With GGA-PBEsol, we obtain for TlCsBr$_2$ (No. 166) (remark: without LO-TO splitting) a maximum zone-center phonon frequency (no LO-TO splitting) of 90 1/cm. With r²SCAN+rVV10, we obtain for WMgS$_4$ (No. 15) a softest optical mode frequency at q = 0 (negative if unstable) of -33.26 1/cm. Calculations on AlAgSr$_2$ (No. 5) with rMS-RPBEl yield a V/N of 34.1 Å³/atom. With r²SCAN, we obtain for HgSr$_3$F$_8$ (No. 221) a calculated density of 5.406 g cm⁻³, a nearest-neighbor distance averaged over all atoms of 2.463 Å, a lattice parameter a of 5.739 Å, a mean interatomic distance between strontium and its 8 nearest neighbouring atoms of 2.496 Å and a mean interatomic distance between mercury and its 8 nearest neighbouring atoms of 2.452 Å. Calculations on ordered In$_{1.5}$Al$_{0.5}$AsBi (No. 42) with PET-OMAD-S (machine-learned potential) yield a G$_H$ of 18.24 GPa, a Hill-averaged Young's modulus of 48.16 GPa, a Poisson's ratio (Hill) of 0.320, a longitudinal wave speed c$_L$ in a polycrystal of 3.325 km/s, a polycrystalline transverse sound velocity of 1.710 km/s and a Debye temperature (elastic) of 181.0 K. With HSE06, we obtain for CaMo2O4 (I41/amd) (+3.6% uniaxial strain along [100], other dimensions held) a calculated band gap of 2.17 eV. With rigid-ion Morse (force field), we obtain for Cu$_2$SrO$_2$ (No. 141) ([001] axis strained uniaxially by -2%) (remark: doubtful: it relaxed to a cell whose proportions differ from the given one's by over 8%) a V/N of 13.6 Å³/atom. Calculations on orthorhombic beryllium silicon nitride (No. 33) ((001) plane strained biaxially by -0.8%) with HSE06 yield a calculated E$_g$ (direct) of 6.656 eV. Calculations on magnesium silicide (No. 194) with PET-MAD-S 1.6 (machine-learned potential) yield a heat of formation of 0.16 eV/atom. As measured, Mg2Si (cubic, Fm-3m) has a formation enthalpy of -63.59 kJ/mol. Calculations on Al$_4$GaN$_2$As$_3$ (No. 160) with PET-MAD-S 1.6 (machine-learned potential) yield a V/N of 17.4 Å³/atom. Calculations on fluorite-type In$_2$Au ([111] axis strained uniaxially by +1.6%) with HISS yield a calculated band gap of 0.00 eV. In experiments on unstrained In2Au (Fm-3m), the band gap is 0 eV (a metal, no gap). With HSE06, we obtain for AgSbS (Pmn21) (on the lattice of CuSbS) a DOS near E$_F$ (about ±0.2 eV) of 0.245 states/eV per atom. Calculations on L12 Ir$_3$Hf with MS-PBEl yield a DOS near E$_F$ (about ±0.4 eV) of 0.698 states/eV per atom. With HSE06, we obtain for Zn4SnSiO8 (I-4) a calculated E$_g$ (direct) of 3.663 eV. With r²SCAN, we obtain for PtLuP (No. 187) a V/N of 18.2 Å³/atom. With GGA-PBEsol, we obtain for NaCa2TaO5 (Immm) a K$_0$ of 117 GPa. Calculations on Sr$_5$BaS$_2$Se$_4$ (No. 12) with GGA-PBEsol yield an average ε$_∞$ of 5.260 and a direction-averaged n(0) of 2.293. With HSE12s, we obtain for GaGe (No. 129) a calculated band gap of 0.00 eV. With r²SCAN+SOC, we obtain for TiTa$_2$Si$_3$C$_6$ (No. 156) a heat of formation of -0.13 eV/atom. Calculations on CuK$_5$O$_2$Te (No. 123) with PET-MAD-S 1.6 (machine-learned potential) yield a V/N of 28.5 Å³/atom. Calculations on CaCuF6 (R-3) with r²SCAN+D3(BJ)-ATM yield a heat of formation of -2.36 eV/atom. With r²SCAN, we obtain for ordered PbSi$_{0.5}$Ge$_{1.5}$ (No. 8) (at the lattice parameters of Sn$_2$SiGe$_3$) a nearest-neighbor distance averaged over all atoms of 2.462 Å and an average Pb-site bond length (4 nearest neighbors) of 2.715 Å. Calculations on ZnAuPd (No. 107) with HSE12s (remark: doubtful: it relaxed to a cell whose proportions differ from the given one's by over 8%; without LO-TO splitting) yield a maximum zone-center phonon frequency (no LO-TO splitting) of 181 1/cm. Calculations on HfTi2SnC4 (P3m1) with r²SCAN (remark: doubtful: two programs disagree under PBEsol) yield a hole conductivity effective mass (directional harmonic mean) of 0.793 m_0.